At the r2SCAN level, Sc₂ZrCu₃ (P4/mmm, No. 123) shows an average Bader volume per Sc atom of 11.5 Å3, an average Bader volume per Zr atom of 16.1 Å3 and an average Bader volume per Cu atom of 21.1 Å3.
According to r2SCAN+rVV10, Cs₄OI₂ (I4/mmm, No. 139) has an effective mass of electrons of 0.38 m_0.
According to r2SCAN, Zr₃Ru₄Al (R3̄m, No. 166) has an ε_2^inter(3 eV) of 23 and an ε_2^inter(5 eV) of 15.
According to r2SCAN, Eu-151 Mossbauer data on EuHg₅ (Cmmm, No. 65) has a δ(Eu) relative to EuF₃ of -10.3 mm/s, an e²qQ for Eu of -3.53 mm/s, a V_zz(Eu) of -2.81 ×10²¹ V/m² and a (V_xx − V_yy)/V_zz at the Eu site of 0.57.
At the r2SCAN level, Ti₂IrCu (Cmcm, No. 63) shows an unscreened Drude ħω_p of 3.26 eV, a smallest principal Drude plasma energy ħω_p of 2.81 eV, a lowest plasmon energy of 14.57 eV, a Q_LSP (−ε′/ε″) at 633 nm of 0.16, a fraction of incident sunlight absorbed by an opaque specimen of 44 % and a visible transmittance T_vis at a film thickness of 10 nm of 31 %.
At the r2SCAN shifted to the HSE06 gap level, KCu₄AsS₄ (P2₁, No. 4) shows a calculated absorption onset relative to the band gap of 0.11 eV, a photon energy hν at the 10 per micron onset of direct absorption of 2.76 eV, a 589 nm absorption coefficient due to k-conserving transitions of 0.00 per μm and an ideal solar cell efficiency η (thickness L = 0.5 μm, direct absorption) of 14.6 %.
According to r2SCAN, ZnTi₄N₂S (P6̄m2, No. 187) has an unscreened Drude ħω_p of 2.84 eV, a smallest principal Drude plasma energy ħω_p of 2.32 eV, a lowest plasmon energy of 16.37 eV, a Q_LSP (−ε′/ε″) at 633 nm of 0.01, a fraction of incident sunlight absorbed by an opaque specimen of 42 % and a visible transmittance T_vis at a film thickness of 10 nm of 24 %.
At the r2SCAN level, SrAu₂In₂ (P4/nmm, No. 129) shows an ε_2^inter(0.5 eV) of 92, an ε_2^inter(0.75 eV) of 37, an ε_2^inter(1 eV) of 33, an ε_2^inter(1.25 eV) of 25, an ε_2^inter(1.5 eV) of 24 and an ε_2^inter(2 eV) of 15.
According to r2SCAN, RuPt₈ (I4/mmm, No. 139) has an average Bader volume per Ru atom of 12.9 Å3 and an average Bader volume per Pt atom of 15.6 Å3.
According to r2SCAN, LaSc3Ga4 (Pmma) has an interband ε_2 averaged over 800–2500 nm of 34.
According to HSE06, CuPdTe₃ (P2₁/m, No. 11) has a calculated energy gap including spin-orbit interaction of 0.00 eV.
According to r2SCAN, Rb₂PbMgF₆ (Fm3̄m, No. 225) has a V_zz(Rb) of 0.00 ×10²¹ V/m², a V_zz(Pb) of 0.00 ×10²¹ V/m², a V_zz(Mg) of 0.00 ×10²¹ V/m², a V_zz(F) of 3.84 ×10²¹ V/m² and a (V_xx − V_yy)/V_zz at the F site of 0.00.
At the r2SCAN level, RhPdZnGa (P4mm, No. 99) shows a Rh–Ga nearest-neighbor distance of 2.56 Å, a Rh–Zn nearest-neighbor distance of 2.62 Å and a Pd–Ga nearest-neighbor distance of 2.64 Å.
According to r2SCAN, Pr₂ZrS₅ (Pnma, No. 62) has a density-of-states mass of conduction electrons of 0.65 m_0, an effective density of states in the conduction band at 300 K of 1.3e+19 cm^-3, an energy separation between the two lowest conduction bands of 0.44 eV, a m_h* of 0.66 m_0, a hole density-of-states effective mass of 0.64 m_0 and a 300 K effective density of valence-band states N_V of 1.3e+19 cm^-3.
At the r2SCAN+rVV10 level, CsSr₂PuCl₈ (Pmmm, No. 47) shows a 300 K effective density of valence-band states N_V of 6e+20 cm^-3, an energy offset ΔE to the next same-spin valence band of 0.23 eV and an energy distance to the opposite-spin VBM of 1.23 eV.
At the r2SCAN level, ScHfTa₂C₄ (P2/m, No. 10) (remark: metallic, and in good metals electrons carry most of the heat) shows a bulk/shear modulus ratio of 1.27, a v_l of 7.02 km/s, a transverse sound velocity of 4.35 km/s, an average sound velocity of 4.80 km/s, a T_Debye of 630 K and a κ_min of 1.7 W/(m·K).
At the r2SCAN+U+rVV10 level, KTl₂NiBr₆ (P2₁/c, No. 14) shows a modulus of the Ni atomic spin moment with SO coupling of 1.63 μB.
At the r2SCAN level, YNi₂Ga₂ (P4/nmm, No. 129) shows a Ni–Ga nearest-neighbor distance of 2.34 Å and an Y–Ni nearest-neighbor distance of 3.08 Å.
According to r2SCAN, PbZrO₃ (lead zirconate) (Pba2, No. 32) has a C44 of 49.5 GPa, a C55 of 59.3 GPa and a C66 of 76.1 GPa.
At the r2SCAN level, SrMg8Ag4 (I4/mmm) shows an absorption cross section per unit volume of a small sphere in water from 400 to 700 nm of 22 μm²/μm³ and an absorption cross section per unit volume of a small sphere in water from 700 to 1350 nm of 2.0 μm²/μm³.
At the r2SCAN level, CaPdSi (Pnma, No. 62) shows a calculated band gap of 0.00 eV.
At the r2SCAN level, Ca₂RuF₈ (C2/m, No. 12) shows a bulk elastic modulus of 73 GPa.
According to r2SCAN, Tb₃Ni₆Ga₂ (Im3̄m, No. 229) has a number of interstitial electrons per formula unit of 0.05.
According to r2SCAN, RaHg₄F₁₂ (Im3̄m, No. 229) has an ε_2^inter(0.5 eV) of 6.9, an ε_2^inter(0.75 eV) of 1.6, an ε_2^inter(1 eV) of 0.57, an ε_2^inter(1.25 eV) of 0.25, an ε_2^inter(1.5 eV) of 0.14 and an ε_2^inter(2 eV) of 0.33.